Computed values

[HSE06-D3(BJ)//r2SCAN+rVV10] hydroxylated (101) surface of α-cristobalite SiO2, 4.9 OH nm⁻², all single silanols, reaction O-Zr(NMe2)3* + H2O + H2O → O-Zr(NMe2)2(OH)* + HNMe2 + H2O (co-reactant's ligand exchange; following O-H* + Zr(NMe2)4 → O-Zr(NMe2)3* + HNMe2; the grafted Zr is bonded to one O and one OH of the surface), 1.63 nm² cell (remark: not checked against measurements): coadsorption energy of the two molecules prior to reaction (negative when bound) = -1.13 eV, reaction energy with both reactants and products at infinite separation = -0.55 eV, E(adsorbed products) − E(separated reactants), before desorption = -1.51 eV, combined desorption energy of both gas-phase products = 0.96 eV